Calculated properties

We ran r²SCAN on P-substituted 3C-SiC (F-43m) at a doping level of 1.5×10²¹ atoms/cm³ (3.12% of Si lattice positions) (regular array of uncharged dopant atoms, r2SCAN-optimized cell of the undoped host, site point group -43m) (remark: not checked against measurements) and found that its mean nearest-neighbour distance of phosphorus is 1.826 Å, its magnitude of the P off-centring from the lattice site is 0.00 Å and its average bond length of the replaced host atom before doping is 1.887 Å.